Computed values

r2SCAN gives K2CdTe2 [#72] a softest optical mode frequency at q = 0 (negative if unstable) of 45.64 cm^-1, an average ε_∞ of 4.489 and a mean long-wavelength refractive index of 2.119. PBEsol predicts that ω-Ta [P6/mmm] has a softest optical mode frequency at q = 0 (negative if unstable) of -113.5 cm^-1. r²SCAN+D3(BJ)-ATM gives Rb2AgRhH6 [P-3m1] (-1.5% biaxial strain in the (0001) plane) a softest optical mode frequency at q = 0 (negative if unstable) of 20.23 cm^-1, an average ε_∞ of 3.525, a mean long-wavelength refractive index of 1.878 and a birefringence Δn (n_e − n_o) of 0.392. r2SCAN predicts that CaCd2Zn2Te5 [R3m] has a softest optical mode frequency at q = 0 (negative if unstable) of 11.71 cm^-1.